[r2SCAN] HfCo2NiSi5 (P3m1), uniaxial strain ε = +0.8% along [0001]: mean transverse strain ε_trans = -0.255 %
[PET-MAD-S 1.6 (machine-learned potential)] In5GaAlSb7 (R3m): formation energy per atom = -0.02 eV per atom
[evGW0@r2SCAN] ordered Ba0.5Sr0.5TiSn2O6 (I4mm), under biaxial strain of +2% in the (001) plane: calculated energy gap = 3.41 eV
[r2SCAN] palladium: bulk modulus K = 187 GPa; vs experimental value: bulk modulus = 187 GPa (fcc, 298 K, annealed)